With PBE, we obtain for an ordered In0.5Ga0.5P0.5Sb0.5(11-20) slab (R3m, #160) (t_film = 6.4 Å) an average nearest-neighbor distance of 2.537 Å, a film thickness measured between the outermost atomic centers of 5.244 Å and a minimum nearest-neighbour distance of 2.403 Å.

With r²SCAN+D3(BJ), we obtain for ordered BeI0.5Br1.5 (Cm, #8) an atomic volume of 29.0 Å^3/atom.

Calculations on ordered PdAs1.5P0.5 (P1, #1) with LDA yield an average nearest-neighbor distance around P (CN = 4) of 2.328 Å.

Calculations on a 2D sheet of Sn2TiS6 (C2/m, #12) (2 ML) with PBE+D3(BJ) yield an ionisation energy of 6.37 eV.